Computed values

TiAg4 (#71) by LDA (VWN) → density of states within about 0.4 eV of the Fermi energy 0.580 states/eV per atom
Co6ZrSi4 (#187), neutral H interstitial (H_i), 33-atom simulation cell by HSE06 → density of states within about 0.4 eV of the Fermi energy 0.314 states/eV per atom
Pd (Fm-3m), Ta substituting for Pd, 6.25% Ta by HSEsol → density of states within about 0.4 eV of the Fermi energy 0.864 states/eV per atom
W2Pt3Pd (#25) by HSE06 → density of states within about 0.4 eV of the Fermi energy 0.418 states/eV per atom
AuCu4 (#71), neutral Au-on-Cu antisite (Au_Cu) (next to 1 Au and 11 Cu), 35-atom simulation cell by r²SCAN+SOC → density of states within about 0.4 eV of the Fermi energy 0.281 states/eV per atom
ordered Sr0.75Ca0.25Al2 (#8), neutral Sr vacancy defect (Vac_Sr) (next to 12 Al, 3 Ca and 1 Sr), 36-atom simulation cell by PBEsol → density of states within about 0.4 eV of the Fermi energy 0.506 states/eV per atom
TaNi2Al5 (#139) by r2SCAN → density of states within about 0.4 eV of the Fermi energy 0.288 states/eV per atom
CuAl2-type FeSn2, Re substituting for Sn, 1 in 16 by r2SCAN (remark: not the ground state) → density of states within about 0.4 eV of the Fermi energy 0.508 states/eV per atom, DOS spin polarization near EF -20.97 %, total spin magnetic moment of the cell 16.21 Bohr magnetons, maximum site-projected spin moment 2.231 Bohr magnetons
Ti3Fe8Al (#160) by MS0 (remark: doubtful) → density of states within about 0.4 eV of the Fermi energy 0.668 states/eV per atom, DOS spin polarization near EF 2.47 %, maximum site-projected spin moment 1.894 Bohr magnetons
TiCu3Te3Se (#160), I substituting for Te (I_Te), 1 of 12 replaced by r2SCAN → density of states within about 0.4 eV of the Fermi energy 0.583 states/eV per atom
L21 HfAu2In by optB88-vdW → density of states within about 0.4 eV of the Fermi energy 0.335 states/eV per atom
SrPd4Ag (F-43m), Ba substituting for Sr, 1 in 4 by r2SCAN → density of states within about 0.4 eV of the Fermi energy 0.583 states/eV per atom
rhombohedral Mn5Al8, Mo substituting for Mn (Mo_Mn) (next to 7 Al and 5 Mn), 1 of 10 replaced by r²SCAN+rVV10 → density of states within about 0.4 eV of the Fermi energy 0.497 states/eV per atom, DOS spin polarization near EF -20.74 %, total spin magnetic moment of the cell 26.89 Bohr magnetons, maximum site-projected spin moment 3.320 Bohr magnetons
Ca2Cu3Zn (#69), Zr substituting for Ca (Zr_Ca) (next to 10 Cu and 2 Zn), 1 of 12 replaced by r²SCAN+D3(BJ)-ATM → density of states within about 0.4 eV of the Fermi energy 0.515 states/eV per atom
Pt2CuAl (#123), In substituting for Cu (In_Cu), 12.5% In-doped by PBEsol → density of states within about 0.4 eV of the Fermi energy 0.220 states/eV per atom
Zr5BN4 (#87) by HSE06 → density of states within about 0.4 eV of the Fermi energy 0.227 states/eV per atom
MnPdTe4 (P2/m) by BEEF-vdW → density of states within about 0.4 eV of the Fermi energy 0.570 states/eV per atom, DOS spin polarization near EF -18.98 %, maximum site-projected spin moment 2.751 Bohr magnetons
TaSn2S4Se2 (#12) by OFR2 → density of states within about 0.4 eV of the Fermi energy 0.264 states/eV per atom
FeAl6 (Cmcm), Zr substituting for Al (site 2 of 3), 1 in 24 by r²SCAN+rVV10 → density of states within about 0.4 eV of the Fermi energy 0.337 states/eV per atom
W2C3 (#44) by vdW-DF2 → density of states within about 0.4 eV of the Fermi energy 0.370 states/eV per atom
Zr2PdNi3In2 (P-4m2), Hf substituting for Zr, 1 in 8 by PBEsol → density of states within about 0.4 eV of the Fermi energy 0.693 states/eV per atom
Ta2Pt2Se5Te3 (#156), P substituting for Se (P_Se) (site 5 of 5), 1 of 20 replaced by rVV10 → density of states within about 0.4 eV of the Fermi energy 0.469 states/eV per atom
Hf3Zr3Ti2N8 (Cm) by r2SCAN → density of states within about 0.4 eV of the Fermi energy 0.360 states/eV per atom
HfPd4In3 (#139) by PBEsol (remark: doubtful: the k-mesh, or the interpolation on it, may be too coarse) → density of states within about 0.4 eV of the Fermi energy 0.329 states/eV per atom